Zn₂GeO₄ (zinc orthogermanate) (#148) / HSE06+D3 / unit-cell parameter a 14.196 angstrom / c-axis lattice parameter 9.505 angstrom; vs experimental value: a = 14.233, c = 9.526 Å (undoped, XRD Rietveld refinement)